Simulation summary

compound; symmetry; case; functional; remark; result
Br/Mo(110) with 3.6 Br atoms nm⁻² adsorbed on the originally clean surface; -; 0.84 nm² cell; r2SCAN+rVV10; from a provisional projection; "average back-bond ICOHP to Mo before surface modification (bonds that stay intact, surface Mo that receives 1 added Br) -2.27 eV; post-modification mean ICOHP of surviving Mo-Mo back bonds at surface Mo bonded to 1 added Br -2.18 eV"
amorphous indium gallium zinc oxide with an atomic ratio of In:Ga:Zn = 1:2:1; -; "O atom (bonded to 1 In, 1 Ga and 1 Zn; 3.72 Å from the defect) at an O vacancy (charge +2; the missing O was bonded to 1 In and 2 Ga; nearest metals In at 1.8 Å, Ga at 1.9 Å, Ga at 2.2 Å, Ga at 3.5 Å and Zn at 3.7 Å)"; r²SCAN; "not checked against measurements; a learned potential made the glass; includes a lasting rearrangement of the glass; without the cell's charged background, about 0.2 eV higher per unit of positive charge; with the core hole its sign may differ"; "initial-state chemical shift of the O 1s binding energy from its mean in the defect-free film 0.04 eV; O 1s binding energy shift without final-state effects, relative to the same atom in the absence of the defect 0.11 eV"
β-Si3N4; -; B_Si–O_N pair, charge -1, spin 1/2, on the N site with 3 Si at a mean 1.74 Å, about C1 symmetry, nucleus: N with 3 Si at 1.71 to 1.74 Å, 2.86 Å from the atom with the most spin; HSE06; this charge is never the stable one; "a_iso(¹⁴N) 18.6 MHz; b(¹⁴N) in A∥ = a + 2b 1.07 MHz; ¹⁴N nuclear quadrupole coupling constant -2.15 MHz; η 0.08; ∫(ρ↑ − ρ↓) dV over the atom's Voronoi cell 0.038 electrons; integrated s spin density inside the atomic PAW sphere 0.006 electrons"
Ta; Im-3m, cubic; freestanding 1.81 nm thick membrane with (111) surface orientation, made, 19 atomic layers, 300 K, current along [10-1]; PBEsol on rescaled r2SCAN geometries; "not checked against measurements; functionals differ widely on its moments"; "ballistic conductance normalised to width 16.9 G₀/nm; ballistic conductance per unit area 0.728 ×10¹⁵ S/m²; per-area ballistic conductance ratio (G/A)/(G/A)_bulk 0.406; electrical conductivity normalized to the bulk value for the same constant relaxation time 0.159"
TiN(111) capped by 1 ML O in the next-layer N positions, with one in three O bearing H; -; tricarbonyl(1,3-cyclohexadiene)ruthenium adsorbed, 0.93 nm² cell; transition-state theory on r2SCAN+rVV10; not checked against measurements; "activation energy of non-dissociative desorption at 250 °C (Arrhenius) 0.78 eV; lg(A/s⁻¹) for desorption of the undissociated molecule, T = 250 °C 18.1; log10 of the first-order rate constant for molecular desorption in s⁻¹ at 150 °C 8.8; log10 of the first-order rate constant for molecular desorption in s⁻¹ at 250 °C 10.6; log10 of the first-order rate constant for molecular desorption in s⁻¹ at 350 °C 11.8; log10 of the first-order rate constant for molecular desorption in s⁻¹ at 450 °C 12.6"
adsorbed Pd 4-mer on O-modified Ru(0001) (2×2 adlayer, θ = 1/4, hcp threefold sites); -; unreacted with the surface; RPBE; "the same calculation in r2SCAN+rVV10 missed its lab check; a larger cell may hold a lower, longer shape; rests on an intact structure that is metastable against reacting with the surface"; energy of the heaped or upright form less the flat-lying form 0.66 eV
SiO2(101) surface in the α-cristobalite phase with a silanol number of 4.9 OH/nm² (single silanols); -; "etch step (*O)2SiF2 + CH3F(g) → (*O)SiF3 + *OCH3 (CH3F breaking the Si-O back bond; once the site has reacted with 1 HF), 1.63 nm² cell"; transition-state theory on HSE06-D3(BJ)//r2SCAN+rVV10; r2SCAN+rVV10 missed its lab check on barriers; "log10 reaction rate (s⁻¹ per free site, from gas, 1 Torr, 25 °C) -39.0; log10 reaction rate (s⁻¹ per free site, from gas, 1 Torr, 250 °C) -21.4; log10 reaction rate (s⁻¹ per free site, from gas, 1 Torr, 600 °C) -11.9; log10(k/s⁻¹) for barrier crossing from the adsorbed state at 25 °C -35.4; log10(k/s⁻¹) for barrier crossing from the adsorbed state at 250 °C -15.3; log10(k/s⁻¹) for barrier crossing from the adsorbed state at 600 °C -4.6"
amorphous indium gallium zinc oxide with an atomic ratio of In:Ga:Zn = 4:2:3; -; Ga atom (bonded to 4 O at 1.81 to 1.92 Å), defect-free, quenched sample 3; r2SCAN with semicore states; "such values missed their lab check; a learned potential made the glass"; ⁷¹Ga quadrupolar coupling constant C_Q 18.0 MHz
Pt2Si; I4/mmm, tetragonal; Vac_Pt; r2SCAN + dilute-defect thermodynamics; not checked against measurements; effective defect formation energy in the stoichiometric compound at low temperature 1.13 eV
slab model of the orthorhombic Pca21 HfO2 (101) surface (free-standing, 4 cation layers); -; polar axis c, 1×2 cell, with 1 × (O²⁻ added on the positive face and O²⁻ taken off on the negative face) per 73 Å² cell; r2SCAN+rVV10; "not checked against measurements; it may have no barrier to the lower form; only metastable"; "average bond length d_avg of O coordinated to 2 metal atoms at the surface with negative polarization charge 2.01 Å; average net Bader charge of O with 2 cation neighbors at the P− surface -1.26 e; average bond length d_avg of O coordinated to 3 metal atoms at the surface with negative polarization charge 2.12 Å; average net Bader charge of O with 3 cation neighbors at the P− surface -1.30 e"
TaCl5 adsorbed on the clean InP(110) surface; -; coverage 0.68 per nm², intact; rev-vdW-DF2//r2SCAN+rVV10; the same calculation in r2SCAN+rVV10 missed its lab check; adsorption energy (negative if bound) -1.56 eV
baddeleyite (ZrO2); -; Cl–vacancy pair moving on the O sublattice, path: the lowest for long-range travel within one plane, charge +3; r²SCAN; "a rival form or path lies close; not checked against measurements"; "pressure derivative of the migration barrier, dE_m/dP -8.0 Å^3; biaxial strain sensitivity of the activation energy for migration, (001) plane, tension positive -91 meV/%; strain coefficient of the migration energy under uniaxial tension along [100] 79 meV/%"
2H-WS2; P63/mmc, hexagonal; Be_W; r2SCAN+rVV10 with HSE06 band edges; a lower state may be missing; "(−/0) level relative to the valence band maximum 0.41 eV; (−/0) level's depth below the conduction band minimum 1.17 eV; (2−/−) level relative to the valence band maximum 1.06 eV; (2−/−) level's depth below the conduction band minimum 0.52 eV"
Rh; Fm-3m, cubic; freestanding 2.2 nm thick membrane with (111) surface orientation, made, 10 atomic layers; r²SCAN; "this method missed its lab check on elements' work functions; magnetic here, unlike the bulk, perhaps spuriously"; work function 5.11 eV
NiAl; Pm-3m, cubic; Cu diffusing by the vacancy mechanism, on Al's site, paired with a vacancy of Al; RPBE on r2SCAN geometries; "not checked against measurements; activation energies built on it missed their lab check"; "barrier to long-range 3D migration 2.07 eV; peak energy of the highest impurity–vacancy exchange step, measured from the most strongly bound impurity–vacancy pair 2.07 eV"
initially bare W(110), then modified (added H: 28.3 per nm²); -; recoil ejection of H from the surface, kick along the outward normal to the H atom, which has 1 H-W bond to the surface and is outermost, 0.85 nm² cell at 0 K; r²SCAN; this method missed its lab check on differences between elements' cohesive energies; ΔE for removal of neutral H to infinity (all atoms frozen) 2.47 eV
Ge(100)-(2×1), with one H on each dimer atom; -; band of the bend of GeH bonded to three Ge (4 modes per cell) at the reacting site after the step Ge-H* + MoO2Cl2 → Ge-MoO2Cl* + HCl, 1.3 nm² cell; r2SCAN+rVV10; the product may have lower forms; "intensity-weighted ⟨ν̃_harm⟩ 552 cm⁻¹; ω_harm (D in place of H) 394 cm⁻¹"
otherwise Cl-covered Si(001)-2×1; -; reaction H2O(g) → OH* + H* (dissociative adsorption) at the two atoms of one dimer (bare Si and bare Si), 2.36 nm² cell; HSE06-D3(BJ)//r2SCAN+rVV10 with a ωB97M-V cluster correction; not checked against measurements; "energy change on reactant adsorption (adsorbed minus separated) -1.26 eV; final-state energy referenced to the separated reactants -2.93 eV"
gas-phase dissociative ionization e⁻ + Ag(PMe3) → Ag⁺ + PMe3 + 2 e⁻; -; -; B2GP-PLYP-D3(BJ)//ωB97X-D3(BJ); not checked against measurements; thermodynamic threshold (T = 0 K) 8.11 eV
clean C54 TiSi2(001) surface; -; "Cl atom (bonded to Al, and to Ti of the surface; one of 3 alike) of intact adsorbed AlCl3, coverage 0.64 per nm²"; RPBE ΔSCF on r2SCAN+rVV10 geometries; "its lab check passed, but had no case like this; the thin slab distorts; the surface is metastable, as it has a lower form; at best metastable, as a reacted form is lower; a bond of the surface opens"; Cl 2p3/2 core-level binding energy relative to E_F (calibrated against one experimental peak) 199.25 eV
hydrogenated a-SiCN containing 21 atom % H (Si46N32C26H28 supercell); -; reaction Si-H + NH3 → Si-NH2 + H2 of one molecule with one Si-H bond, at one 1.49 Å bond picked as typical, with the attacked Si bonded to 1 H, 1 N and 2 C, and the leaving H to 1 Si, at the transition state; r2SCAN+rVV10; "the glass is a bond-switching model; the highest of 2 saddles; a higher saddle may lie on the way"; "imaginary vibrational frequency with the remaining glass atoms frozen 461 cm⁻¹; distance of the departing hydrogen atom from the attacked silicon atom 2.32 Å; distance between the attacked Si and the N of the molecule 1.88 Å; d(N_molecule–H_transferred) 1.03 Å; d(H_leaving–H_transferred) 1.82 Å"
wurtzite-phase ZnO; -; (0001) film at -2% biaxial strain; r²SCAN; not checked against measurements; "ε_⊥(0) relative to c at fixed strain 8.51; static dielectric tensor component ε_33 at fixed strain 9.23"
InGaZnO4; P2/m, monoclinic; Mg_Zn–F_i pair, Ga and Zn ordered in rows, charge 0, spin 1/2, about C1 symmetry, nucleus: Mg with 1 F at 1.88 Å and 5 O at 1.96 to 2.18 Å, part of the defect, 2.18 Å from the atom with the most spin; HSE06; "a lower, rearranged state exists; the isotropic part lacks core polarization"; "magnesium-25 hyperfine interaction along the principal axis of weakest coupling 0.09 MHz; ²⁵Mg principal hyperfine coupling constant of intermediate magnitude 1.30 MHz; largest-magnitude ²⁵Mg A-tensor eigenvalue 1.32 MHz"
amorphous hydrogenated carbon (a-C:H) containing 36 at.% hydrogen (C96H54 model); -; one CO2 molecule, at one cell's bottleneck, in a ring of 21 C atoms, centred 1.52 Å from the nearest atom of the undisturbed glass, closest contact O to H 1.83 Å; r2SCAN on r2SCAN+rVV10 geometries; "not checked against measurements; the glass is a bond-switching model; for the intact gas, which may also react with the glass"; "overall permeation barrier along the optimal minimum-energy path (MEP) through the glass, referenced to the isolated gas species 2.38 eV; overall diffusion barrier along the optimal minimum-energy path (MEP) through the glass, referenced to the lowest-energy site 1.84 eV"